Simulation summary

Compound, Space group, Case, Theory, Remark, Result
Ba3TiMoO8, R3m, "neutral Ba vacancy (10-fold site), 26-atom cell", PBEsol, "doubtful: the moment doesn't fit the electron count, so bands are partly filled on this k-mesh", total spin magnetic moment of the cell 0.796 μ_B; maximum local spin moment 0.210 μ_B
VOCl, -, "Se substituting for Cl in a sheet, 12.5% Se", PBEsol, -, N(E) within ~0.4 eV of EF 0.702 states/eV per atom; DOS spin polarization near EF 94.43 %; total spin magnetic moment of the cell 15 μ_B; maximum local spin moment 1.799 μ_B